Formula & Symmetry & Case & Method & Remark & Result \\
\hline
Sc6Cu5Zn & Cmmm & - & r2SCAN+SOC & - & density of states N(E) averaged over approximately E_F ± 0.4 eV 0.702 states/eV per atom \\
Cs2HfBr4ClI & I4mm & - & HSE & - & theoretical E_g 3.94 eV \\
WTi3Mo2C6 (100) surface & C2/m & 9.2 Å thick layer & r²SCAN & - & mean NN distance 2.076 angstrom; vertical distance between the film's topmost and bottommost nuclei 7.704 angstrom; minimum interatomic distance 2.008 angstrom \\
Ti2ZnN & P63/mmc & Ir substituting for Zn, 1 in 8 & SOGGA & - & density of states N(E) averaged over approximately E_F ± 0.4 eV 0.600 states/eV per atom \\
GaAlBAs3 & Pm & Si atom occupying a Ga lattice site (Si_{Ga}) (site 1 of 2), 1-in-4 replacement & r²SCAN & - & unit-cell parameter a 6.634 angstrom; cell parameter along the b axis 3.806 angstrom; c-axis lattice parameter 9.251 angstrom; average of the 4 shortest interatomic distances from the doping site 2.361 angstrom; relative change in volume per atom -0.590 % \\
V2Se3 & P-1 & (110) surface, 8.0 Å film & r²SCAN & not the ground state; doubtful & CBM depth below vacuum 4.76 eV \\
Ag3PSe4 & Pmn21 & Pd atom occupying a P lattice site (Pd_{P}), 1-in-4 replacement & HSE & doubtful: it includes the strain energy of another functional's geometry & substitution energy E_sub 2.02 eV \\
AgCuF6 & R-3 & - & GGA-PBEsol & - & net spin moment 0.00 μB/atom \\
InSbTe3 & P2/m & sheet, layer number N = 1 & rev-vdW-DF2 & - & heat of formation -0.11 eV/atom \\
MgTiGa2 & P4/mmm & Sn substituting for Mg, 1 in 8 & MS-B86bl & doubtful: it includes the strain energy of another functional's geometry & substitution energy E_sub 0.62 eV \\
MgCu2GeSe4 & I-42m & - & r2SCAN+D3(BJ) & - & theoretical E_g 0.53 eV \\
GaAl6P4As3 & R3m & neutral As-site vacancy (V_{As}) (site 1 of 3), supercell of 42 atoms & SOGGA & doubtful: the moment doesn't fit the electron count, so bands are partly filled on this k-mesh & total spin moment m_s of the cell 0.750 μB; maximum local spin moment 0.055 μB \\
Pd4Au2Cu5 & C2/m & (100) surface, 19.2 Å film & r2SCAN+SOC & - & surface energy γ 1.67 J/m^2 \\
strontium dialuminate & C2/c & In atom occupying a Sr lattice site (In_{Sr}), 1-in-4 replacement & DD-r2SCANH & - & theoretical E_gap (HOMO-LUMO) 3.028 eV; total spin moment m_s of the cell 1 μB; maximum local spin moment 0.522 μB \\
BeCu2SiTe4 & I-42m & Sb atom occupying a Te lattice site (Sb_{Te}), 1-in-16 replacement & HSE & doubtful: it includes the strain energy of another functional's geometry & substitution energy E_sub 1.06 eV \\
Zr7TiO4 & P3m1 & - & SevenNet-l3i5 (machine-learned potential) & doubtful: it relaxed to a cell whose proportions differ from the given one's by over 8% & heat of formation -1.75 eV/atom \\
LaCu2P2 (10-11) surface & P-3m1 & 12.1 Å thick layer & GGA-PBEsol & - & theoretical E_g 0.00 eV \\
L12 MnNi3 & Pm-3m & Mo substituting for Ni, 16.7% Mo & vdW-DF-cx & doubtful & total spin moment m_s of the cell 6.538 μB; maximum local spin moment 2.719 μB \\
RuCo5Ni4 & Pm & Mn substituting for Co (site 3 of 5), 20% Mn & vdW-DF2 & - & density of states N(E) averaged over approximately E_F ± 0.4 eV 1.228 states/eV per atom; spin polarisation of the electronic states near the Fermi level -10.66 %; total spin moment m_s of the cell 12.1 μB; maximum local spin moment 2.893 μB \\
Zr4Cu4AlGa3 & P-43m & - & rMS-RPBEl & - & density of states N(E) averaged over approximately E_F ± 0.4 eV 0.229 states/eV per atom \\
In2Ga4As5Sb & Pm & Sn atom occupying a Ga lattice site (Sn_{Ga}) (site 1 of 4), 1-in-8 replacement & GGA-PBEsol & doubtful & substitution energy E_sub 0.69 eV \\
Hf2Ti2VN5 & R-3m & neutral Hf on the vanadium site (Hf_{V}), pure-element reservoirs, 40-atom supercell & r2SCAN-L & doubtful: it includes the strain energy of another functional's geometry & E_form -1.65 eV \\
Rh5Si2Ge & Pbam & - & r²SCAN & - & heat of formation -0.65 eV/atom \\
Mg2HgS3 & Fdd2 & - & HSE & - & heat of formation -1.13 eV/atom \\
Ti5TaAl6 & Cmmm & Zr atom occupying a Ti lattice site (Zr_{Ti}) (next to 8 Al, 1 Ta and 3 Ti), 1-in-15 replacement & DFT-LDA & doubtful: it includes the strain energy of another functional's geometry & substitution energy E_sub 0.11 eV \\
Cd4ZnTe5 & Cm & - & r²SCAN & - & unit-cell parameter a 15.16 angstrom; cell parameter along the b axis 4.564 angstrom; c-axis lattice parameter 11.21 angstrom \\
Mn2Fe5 (100) surface & P-1 & 8.7 Å thick layer & GAM & - & net spin moment 3.15 μB/atom \\
ScMnRh2 & Fm-3m & Au atom occupying a Rh lattice site (Au_{Rh}), 1-in-16 replacement & HSEsol & doubtful & total spin moment m_s of the cell 38.73 μB \\
PbRuTeO6 & P312 & - & GGA-PBEsol & - & maximum local spin moment 1.182 μB \\
LaYSbO2 & I4mm & (100) surface, 9.8 Å film & r²SCAN & - & surface energy γ 0.90 J/m^2 \\
AuCu I & - & Cd atom occupying an Au lattice site (Cd_{Au}), 1-in-16 replacement & GGA-PBEsol & - & density of states N(E) averaged over approximately E_F ± 0.4 eV 0.289 states/eV per atom \\
Mg3Cd3S4Te2 & Pm & neutral Mg-site vacancy (V_{Mg}) (site 1 of 3), supercell of 24 atoms & MVS & doubtful: the moment doesn't fit the electron count, so bands are partly filled on this k-mesh & total spin moment m_s of the cell 1.313 μB; maximum local spin moment 0.312 μB \\